Task: estimate the r2SCAN result for Hf3SnO8 (Cmmm).
Answer: heat of formation -3.3 eV atom⁻¹

Task: estimate the r2SCAN result for triclinic RuAg4 (P-1, #2) (remark: not the ground state; doubtful: it includes the strain energy of another functional's geometry).
Answer: heat of formation 0.4 eV atom⁻¹

Task: estimate the r2SCAN result for cubic ThPt3 (Pm-3m, #221).
Answer: heat of formation -1.1 eV atom⁻¹

Q: What does PBEsol give for cubic Cu4Br3Cl (Pm-3m, #221)?
A: The heat of formation is -0.2 eV atom⁻¹.

Task: estimate the MACE-MPA-0 (machine-learned potential) result for rhombohedral CuAlCr2Se6 (R3, #146).
Answer: heat of formation -0.5 eV atom⁻¹

Task: estimate the MS2 result for monoclinic TiSiO4 (titanium orthosilicate) (P2, #3) (remark: doubtful: it includes the strain energy of another functional's geometry).
Answer: heat of formation -3.0 eV atom⁻¹

Task: estimate the PET-MAD-S 1.6 (machine-learned potential) result for Ta5VN6 (P-6).
Answer: heat of formation -1.3 eV atom⁻¹

Q: What does PBE give for orthorhombic TiVO4 (Imm2, #44)?
A: The heat of formation is -2.7 eV atom⁻¹.

Q: What does PBE+D3(BJ) give for In2GaP2As (Cm) (remark: doubtful: it includes the strain energy of another functional's geometry)?
A: The heat of formation is -0.2 eV atom⁻¹.

Q: What does PET-OMat-S (machine-learned potential) give for tetragonal GeSn5N8 (I-4, #82)?
A: The heat of formation is 0.2 eV atom⁻¹.

Task: estimate the BLYP result for monoclinic WGeSn (C2/m, #12) (remark: doubtful: it includes the strain energy of another functional's geometry).
Answer: heat of formation 0.7 eV atom⁻¹

Q: What does PBE give for rhombohedral Al7N4P3 (R3m, #160) (remark: doubtful: it includes the strain energy of another functional's geometry)?
A: The heat of formation is -0.8 eV atom⁻¹.